Computed values

Task: estimate the HSE06, on the structure from r2SCAN, of the electrons alone, at long wavelengths result for NaSr3TaO6 (R-3c).
Answer: n (HSE06) 1.860 and birefringence at the HSE06 level 0.038

Q: What does DFT (r2SCAN) give for Sc2Ir (Pnma)?
A: The Fermi speed is 1.80 10⁵ m/s.

Task: estimate the G0W0 with the Bethe-Salpeter equation (from r2SCAN) result for ThTeO5 (C2/c, No. 15) (remark: estimated for the indirect exciton, with the direct one at 4.26 eV).
Answer: calculated G0W0+BSE optical gap 4.01 eV

Q: What does r2SCAN with spin-orbit coupling give for Bi4Pd4Zr3 (Amm2, No. 38)?
A: The valence-band-edge Rashba constant calculated with r²SCAN is 0.36 eV Å and the valley splitting at the valence band maximum (r2SCAN) is 0.000 meV.

Q: What does DFT (r2SCAN) give for Al2Pt2Ba (I4/mmm, No. 139)?
A: The magnetic moment is 0.0 μ_B/atom.

Task: estimate the Boltzmann equation in r2SCAN+rVV10 result for Pt2PdS6 (P3m1, No. 156) (temperature: 300).
Answer: average κL at 300 K (BTE, r2SCAN) 79.19 W/(m K)

Task: estimate the DFT (r2SCAN) result for YMgRh4 (F-43m).
Answer: formation energy per atom -0.6 eV per atom

Task: estimate the r2SCAN+rVV10, from the Fermi surface result for NiNb4P (P4/mcc, No. 124).
Answer: mean plasma frequency 2.94 eV

Task: estimate the r2SCAN+rVV10 result for CsYbBr3 (Pm-3m).
Answer: calculated energy gap 0.9 eV

Task: estimate the hybrid DFT (HSE06) result for ThCuKTe3 (Cmcm, No. 63).
Answer: calculated energy gap 1.7 eV

Task: estimate the DFT (r2SCAN) result for TiBeO3 (R-3c, No. 167).
Answer: B (hydrostatic compression) 232 GPa and highest zone-centre vibrational wavenumber excluding the longitudinal-optical (LO) shift 899 cm⁻¹

Q: What does HSE06, changed by as much as spin-orbit coupling changes PBE's give for Zr2LiN3 (C2/m, No. 12) (gap: HSE06, wavelength: 589, thickness: 500)?
A: The calculated band-gap energy (incl. SOC) is 1.47 eV.

Q: What does rev-vdW-DF2 give for CuSbTe (Cmcm)?
A: The mean atomic volume is 26 Å³/atom.

Q: What does DFT (r2SCAN) give for CuPSe (Cmc21)?
A: The formation energy per atom is -0.2 eV per atom.

Task: estimate the DFT (r2SCAN) result for BiPdLi2 (F-43m, No. 216).
Answer: formation energy per atom -0.5 eV per atom

Q: What does r2SCAN+D4 give for ordered LiI0.5Br0.5 (P3m1, No. 156)?
A: The calculated smallest valence-to-conduction band separation at the same k-point is 4.11 eV.

Q: What does DFT (r2SCAN) give for cubic perovskite OsKO3?
A: The mean atomic volume is 12 Å³/atom.

Q: What does DFT (r2SCAN) give for Al3MgY2 (R-3m, No. 166)?
A: The spectral bandwidth of optical hyperbolicity is 0.00 eV, the CIELAB chroma is 5, the L* is 81, the a* is -1, the CIE b* is 5 and the minimum ħω_p over polarizations is 3.48 eV.

Task: estimate the r2SCAN, static, by perturbation theory result for In2SbP3O12 (P6_3, No. 173).
Answer: powder average of the second-order non-linear coefficient d at zero frequency 0.50 pm/V and largest static nonlinear optical coefficient d for parallel polarisations 1.20 pm/V

Q: What does DFT (r2SCAN) give for Al2NiZr6 (P-62m, No. 189) (remark: the magnetic order is undecided)?
A: The magnetic moment is 0.0 μ_B/atom.

Task: estimate the DFT (r2SCAN) result for AlTe (P6_3/mmc, No. 194).
Answer: maximum eigenvalue of the hole effective-mass tensor 1.26 m0, splitting between the top two valence bands at the VBM 1.11 eV, minimum energy separation to the next conduction band for states near the CBM 0.26 eV, minimum VB1–VB2 splitting over states near the VBM 0.94 eV and electron effective mass averaged in the layer plane from r2SCAN 0.42 m0

Task: estimate the DFT (r2SCAN) result for skutterudite Sn3Ir2Se3 (R-3).
Answer: formation energy per atom -0.5 eV per atom

Q: What does hybrid DFT (HSE06) give for Cr2YSe4 (C2/m, No. 12)?
A: The mass density is 5.14 g cm⁻³.

Q: What does RPBE against the same mixture give for V2ZrH3 (R-3m, No. 166) (compare: mixture)?
A: The RPBE energy relative to the mixture of competing phases is 55 meV/atom.

Task: estimate the DFT (r2SCAN) result for ordered MgSe0.5S0.5 (P-4m2, No. 115).
Answer: dh 0.0 pC/N, largest shear piezoelectric strain constant 9.1 pC/N and largest squared coupling factor of the thickness-shear mode 4.0 %

Q: What does DFT (r2SCAN) give for CdLiNaO2 (I2_12_12_1, No. 24)?
A: The magnetic moment is 0.0 μ_B/atom.

Task: estimate the r2SCAN+rVV10, averaged at 300 K result for alpha-MnS (Fm-3m).
Answer: average hole effective mass 0.43 m0

Task: estimate the DFT (PBEsol) result for TiYO3Cl (C2/m, No. 12) (window: 120 400).
Answer: phonon frequency ω of the strongest Raman-active mode with 120 < ω < 400 cm⁻¹ 187 cm⁻¹, scattering efficiency S of the strongest band at Raman shifts from 120 to 400 cm⁻¹ 220.4 10⁻⁹ per cm and steradian, differential Raman cross-section per unit volume summed over all non-LO lines between 120 and 400 cm⁻¹ 869.4 10⁻⁹ per cm and steradian, area of the strongest Raman peak at 120–400 cm⁻¹ normalized to the total area above 50 cm⁻¹ (LO phonons omitted) 7 % and highest zone-centre vibrational wavenumber excluding the longitudinal-optical (LO) shift 751 cm⁻¹

Q: What does r2SCAN+rVV10 give for ZnBa2Si3 (Imm2, No. 44)?
A: The mean atomic volume is 26 Å³/atom.

Task: estimate the DFT (PBEsol) result for AgLiTe (P4/nmm, No. 129).
Answer: fraction of the positive contribution to thermal expansion canceled by modes with negative Grüneisen parameters at 300 K (PBEsol) 0.0 %

Task: estimate the r2SCAN+D4 result for Zn2SeCl2 (I-4m2, No. 119).
Answer: minimum VB1–VB2 splitting over states near the VBM 0.00 eV, hole effective mass in the lightest direction 0.60 m0, maximum eigenvalue of the hole effective-mass tensor 10.15 m0, splitting between the top two valence bands at the VBM 0.00 eV and electron effective mass averaged in the layer plane 0.28 m0

Q: What does DFT (r2SCAN) give for hexagonal SnFe3?
A: The formation energy per atom is 0.1 eV per atom.